Calculated properties

Task: estimate the HSE06 result for AlAsO3 [Pnma].
Answer: calculated band gap 4.9 eV

Q: What does r2SCAN+U+rVV10 give for FeCr2Br6 [Pnnm]?
A: The density is 4.50 g/cm³.